{"formula": "VLi6Br4Cl4", "sg": "I4/mmm, tetragonal", "xc": "LDA", "remark": "doubtful: the cell and its end members may not have kept one structure", "mixing energy relative to Li6VCl8 and Li6VBr8 in the Fm-3m structure [meV atom⁻¹]": 13.10}